First-principles data

## single Mn adatom on 1.5% biaxially tensile-strained Cu(110)
transition-state theory on r2SCAN+rVV10 results
remark: not checked against measurements; the prefactor is assumed, and may be tenfold off
exchange rate per path with a surface atom at 25 °C: 9.1e+07 s⁻¹
exchange rate per path with a surface atom at 100 °C: 6.7e+08 s⁻¹
exchange rate per path with a surface atom at 250 °C: 6.5e+09 s⁻¹
exchange rate per path with a surface atom at 400 °C: 2.3e+10 s⁻¹